Computed values

## dissociation step *COH → *OH + *C on the (0001) facet of Ru
rev-vdW-DF2 results
remark: not checked against measurements
reaction energy at infinite separation of the adsorbed species: -0.27 eV

## gas-phase reaction MnO3Cl⁻ → MnO2Cl⁻ + O
ωB97M-V//ωB97X-D3(BJ) results
remark: not checked against measurements; unsure, as CCSD(T) disagrees; the double hybrid and the other functionals disagree; a ground state's spin is unsure
dissociation energy (T = 0 K): 2.97 eV

## amorphous InGaZnO_x (In/Ga/Zn molar ratio 1/3/6), O atom (bonded to 2 Ga and 1 Zn; 2.25 Å from the defect) at interstitial H (charge -1; as a hydroxyl; nearest metals Zn at 2.5 Å, Zn at 2.6 Å, In at 2.7 Å, Ga at 3.0 Å and Zn at 3.0 Å)
r²SCAN results
remark: not checked against measurements; a learned potential made the glass; it may ionize in a larger cell; metals trap two of the electrons, and in HSE06 such forms are almost never as stable as charge +1; includes a lasting rearrangement of the glass; without the cell's charged background, about 0.2 eV higher per unit of positive charge; with the core hole its sign may differ
initial-state chemical shift of the O 1s binding energy from its mean in the defect-free film: 0.07 eV
O 1s binding energy shift without final-state effects, relative to the same atom in the absence of the defect: 0.14 eV

## gas-phase dissociative electron attachment e⁻ + Mo(iPrCp)H2 → Mo(iPrCp)H + H⁻
PBE0-D3(BJ)//ωB97X-D3(BJ) results
remark: not checked against measurements; a ground state's spin is unsure
thermochemical reaction threshold ΔE(0 K): 2.15 eV

## aqueous equilibrium [GeCl3(OH)2]⁻ + Cl⁻ + H⁺ ⇌ [GeCl4(OH)(H2O)]⁻
PBE0-D3(BJ)/SMD//B3LYP-D4 with no outer waters and a literature proton hydration energy results
remark: not checked against measurements, and ωB97M-V/SMD's mean absolute error on binding constants is 8.1 log units
logarithmic equilibrium constant log K at 25 °C: -0.3

## diamond cubic Si (Fd-3m), Pt on Si's site next to Sn on Si's site, net spin 0 μB at charge 0 and 1 μB at charge -1
HSE06 results
remark: the spin is unsure; such values missed their lab check
relaxation energy in charge state 0, from the equilibrium geometry of charge state -1: 0.12 eV
S (q = 0, from the q = -1 geometry): 6.7
effective harmonic phonon energy of the q = 0 potential energy curve in the 0/-1 configuration coordinate diagram: 18 meV
relaxation energy in charge state -1, from the equilibrium geometry of charge state 0: 0.11 eV
S (q = -1, from the q = 0 geometry): 6.5
effective harmonic phonon energy of the q = -1 potential energy curve in the 0/-1 configuration coordinate diagram: 17 meV

## MnP-type rhodium germanide, r2SCAN cell and atomic positions, with c > a > b
PBEsol + Boltzmann transport with a constant mean free path results
remark: the same calculation in r2SCAN missed its lab check; so anisotropic that a polycrystal's value can lie far from the mean
effective carrier density derived from the magnitude of the averaged Hall coefficient at 295 K: 2.55 ×10²² cm⁻³
Hall mobility μ_H at 295 K per nanometer of mean free path: 1.74 cm2/V·s

## amorphous InGaZnO_x (In/Ga/Zn molar ratio 3/1/1), O atom (bonded to 3 In; 3.45 Å from the defect) at an O vacancy (charge +2; the missing O was bonded to 4 In; nearest metals In at 2.3 Å, In at 2.4 Å, In at 2.5 Å, In at 2.6 Å and In at 3.6 Å)
HSE06 on r2SCAN geometries results
remark: such values missed their lab check; a learned potential made the glass
C_Q(¹⁷O): 4.70 MHz

## amorphous InGaZnO4 quenched at 270 K/ps, Ga atom (bonded to 4 O; 3.31 Å from the defect) at an O vacancy (charge 0; the missing O was bonded to 2 In, 1 Ga and 1 Zn; nearest metals Ga at 1.5 Å, Zn at 2.2 Å, In at 2.3 Å, In at 2.8 Å and Ga at 3.3 Å)
r²SCAN results
remark: not checked against measurements; a learned potential made the glass; with the core hole its sign may differ
initial-state chemical shift of the Ga 1s binding energy from its mean in the defect-free film: 0.00 eV
Ga 1s binding energy shift without final-state effects, relative to the same atom in the absence of the defect: -0.02 eV

## alpha-quartz silica, iridium interstitial (Ir_i), total spin moment of 0 μB in the -1 charge state and 1 μB in the -2 charge state, with a metastable structure in the -2 charge state
HSE06 results
remark: one vibration describes it poorly; such values missed their lab check
S (q = -1, from the q = -2 geometry): 61
effective harmonic phonon energy of the q = -1 potential energy curve in the -1/-2 configuration coordinate diagram: 22 meV
effective harmonic phonon energy of the q = -2 potential energy curve in the -1/-2 configuration coordinate diagram: 23 meV
luminescence band width at 0 K for capture of a hole by the defect with charge -2: 0.52 eV

## a-SiO2/a-InGaZnO4 stack, O atom (bonded to 1 Si at 1.60 Å and 1 In at 2.01 Å with an angle of 136°; 1.5 Å from the defect's centre; 1.1 Å into the amorphous SiO2 from the interface) at interstitial H (charge +1; at the interface) in a stack
HSE06 results
remark: one small model of the interface; includes a wider rearrangement of the stack
ground-state IAO charge of O: -0.90 e

## (001)Si/Si4O5N2 structure, N atom (bonded to 4 Si at 1.78 to 1.89 Å; 1.9 Å from the defect's centre; 0.5 Å into the amorphous Si4O5N2 from the interface) at a Si dangling bond (backed by two N and one O) (charge +1; 1.4 Å into the amorphous Si4O5N2 from the interface) in a stack
HSE06 results
remark: one small model of the interface
ground-state IAO charge of N: -1.07 e